Simulation summary

MoW4Nb3 (I4/mmm), at 2.5 GPa
functional: SOGGA
volume: 16.0 A^3/atom

Hg4ZnSeTe4 (Imm2)
functional: Stillinger-Weber (force field)
volume: 31.4 A^3/atom

alpha-cristobalite GeO2 (P41212), +2% uniaxial strain along [100], other dimensions held
functional: PET-OMAD-S (machine-learned potential)
strain energy Es: 0.759 meV/atom
stress along the uniaxial loading direction (positive for tension): 0.840 GPa

Cs2KVF6 (Fm-3m)
functional: r2SCAN meta-GGA
net magnetization: 0.20 μB per atom

Sn2LuLa2 (Immm)
functional: r2SCAN meta-GGA
crystallographic density Dx: 7.217 g cm⁻³
avg. NN distance rNN: 3.169 angstrom
unit-cell edge length a: 4.729 angstrom
b lattice parameter: 6.740 angstrom
c: 9.965 angstrom
⟨dNN⟩ (Lu site, 4-fold coordination): 3.023 angstrom

HgP2 (P63/mmc), +2% biaxial strain in the (0001) plane
functional: r2SCAN+D3(BJ)
volume: 23.1 A^3/atom

Ru3Si4 (C2/m)
functional: SevenNet-l3i5 (machine-learned potential)
lowest zone-center optical phonon frequency (negative if imaginary): 66.16 cm^-1

K3FeO4 (I4/mmm)
functional: LAK
net magnetization: 0.62 μB per atom